DFT results

an isolated slab with 6 metal-atom layers built from bulk P42/nmc Hf0.5Zr0.5O2 in the (001) orientation (orientation given in the axes of a 3.6 × 3.6 × 5.2 Å cell, Hf planes alternating with Zr planes, 2 NH3 per surface, in-plane cell area 26 Å²) was studied in one-shot HSE06 on r2SCAN+rVV10 orbitals and geometries (remark: not checked against measurements; it may have no barrier to the lower form; only metastable), where its surface formation energy (mean of both faces, relative to the crystal and free NH3 at 0 K) equals 0.64 J/m^2, its energy with respect to the bulk monoclinic (P21/c) phase and isolated NH3 at 0 K equals 297.2 meV per cation and its E_ads per NH3 on the clean slab (negative if exothermic) equals -0.523 eV.
an unsupported 4-cation-layer slab model of the rutile (P42/mnm) TiO2 (110) surface (2×1 lateral supercell (A = 38 Å²), top and bottom surfaces each carrying 2 NH3) was studied in one-shot HSE06 on r2SCAN+rVV10 orbitals and geometries (remark: not checked against measurements), where its surface formation energy (mean of both faces, relative to the crystal and free NH3 at 0 K) equals -0.01 J/m^2 and its E_ads per NH3 on the clean slab (negative if exothermic) equals -0.564 eV.
The (4 0 1) face of Al [Fm-3m, #225] (off-cut from (100), not reconstructed) was studied in RPBE on rescaled PBEsol geometries (remark: not checked against measurements), where its surface formation energy equals 0.93 J/m^2. Experiment gives Al (fcc, Fm-3m) a mean surface energy of 1.1 J/m².
a Pca2_1 ZrO2 (001) slab in vacuum (6 cation layers) (polar along c, added Cl⁻/H⁺ ion pairs at 1 per 27 Å² cell, anion on the positive face and cation on the negative) was studied in r2SCAN on r2SCAN+rVV10 geometries (remark: not checked against measurements), where its surface formation energy (mean of both faces, relative to the crystal and free HCl at 0 K) equals 1.12 J/m^2, its energy with respect to the bulk monoclinic (P21/c) phase and isolated HCl at 0 K equals 361.4 meV per cation and its E_rel of the parent crystal (reference: bulk monoclinic P21/c) equals 50.0 meV per cation.